DFT results

At the rev-vdW-DF2 level, the reaction Si(CH3)2(N(CH3)2)* → Si(CH3)(N(CH3)2)* + CH3* on W(110) shows a Si-C distance in the transition state (breaking bond) of 2.36 Å, a magnitude of the transition state's imaginary frequency (rigid slab) of 228 cm-1, a net Bader charge on the adsorbate in the transition state of -0.45 e and a zero-point correction to the forward barrier of -0.05 eV.